| formula | symmetry | case | theory | result |
|---|---|---|---|---|
| Cd₄Zn₃S₇ | Imm2 | - | DFT-PBE | V/N 23.4 Å³/atom |
| TiRuO₄ | Pmn2₁ | -1.5% uniaxial strain along [001] | DFT-PBEsol | magnetic moment 0.01 Bohr magnetons per atom |